Calculated properties

TiTaIrPt [I-4m2]
functional: r²SCAN
electric field gradient (EFG) Vzz at tantalum nuclei: -2.06 ×10²¹ V/m²
ηQ(Ta): 0.07

Ba6IrTe2I3 [C2/m]
functional: r2SCAN+rVV10
ΔEf: -1.58 eV per atom

SnFe2TlCl8 [P1]
functional: r2SCAN+U+rVV10
effective mass mn* for electrons 4° away from [1−11]: 48 mₑ

Sc2Pd2O7 [Fd-3m], hole carriers
functional: HSE06+SOC
remark: The holes are so heavy that they may hop rather than move in bands, which the calculation assumes
Seebeck coefficient α for a doping density of 1e+18/cm³ at 900 K: 939 uV/K
Seebeck coefficient α for a doping density of 1e+19/cm³ at 900 K: 741 uV/K
Seebeck coefficient α for a doping density of 1e+20/cm³ at 900 K: 542 uV/K
Seebeck coefficient α for a doping density of 1e+21/cm³ at 900 K: 344 uV/K

tellurium disulfide [C2]
functional: r2SCAN+rVV10
vibrational Helmholtz energy A_vib at 200 K: 5 meV per atom

delta-tungsten trioxide, Ta_W defect, Wyckoff 2i, x = 0.25, y = 0.53, z = 0.72, growth conditions giving the defect its lowest formation energy
functional: r2SCAN with HSE06 band edges
formation energy for EF in the middle of the band gap: 1.11 eV

antimony pentoxide [C2/c]
functional: MS2
calculated direct band gap: 1.14 eV

Pb0.945Sn0.055S [Fm-3m], random alloy
functional: HSE
calculated VBM–CBM gap: 0.71 eV